First-principles data

Within r²SCAN ΔSCF on r²SCAN+rVV10 geometries, a Cl atom (bonded to Si, and to Si of the surface; Cl-Si 2.28 Å, Cl-surface Si 2.28 Å) of intact adsorbed SiCl4 on bare β-Si3N4(0001) (coverage 0.67 per nm²) (remark: not checked against measurements; the surface is metastable, as it has a lower form; at best metastable, as a reacted form is lower) is found to have an EB(Cl 2p3/2) − EB(Cl 2p3/2, Cl bonded to Si in SiCl4 gas) of -0.57 eV, a Cl 2p3/2 initial-state shift vs. Si-bound Cl in SiCl4(g) of 1.27 eV and a final-state effect on the Cl 2p3/2 core-electron binding energy shift from Cl bonded to Si in gaseous SiCl4 of -1.84 eV. Within HSE06 ΔSCF on r²SCAN+rVV10 geometries, a Cl atom (bonded to 2 Zr of the surface) of reacted Cl2 (split into Cl (on O) and Cl (on Zr)) on bare monoclinic ZrO2(-111) (coverage 0.75 per nm²) (remark: not checked against measurements; other products may be lower) is found to have a Cl 2p3/2 XPS chemical shift referenced to the Cl-bonded Cl atom of gas-phase Cl2 of -4.64 eV.